DFT results

When a Ga atom (with a share of the trapped electrons; neighbours O at 1.82, 1.91 and 1.92 Å; nearest metal Zn at 2.34 Å; 4.51 Å from the defect) at interstitial H (charge -1; as a hydroxyl; nearest metals Ga at 2.4 Å, Zn at 2.5 Å, Ga at 2.5 Å, Zn at 2.7 Å and Zn at 2.8 Å) in amorphous InGaZnO4 generated with a cooling rate of 3 K/ps is calculated with HSE06 on r²SCAN geometries (remark: such values missed their lab check; a learned potential made the glass; it may ionize in a larger cell; metals trap two of the electrons, and in HSE06 such forms are almost never as stable as charge +1; includes a lasting rearrangement of the glass), the quadrupole coupling C_Q of ⁷¹Ga is -27.2 MHz and the field-gradient asymmetry η is 0.38.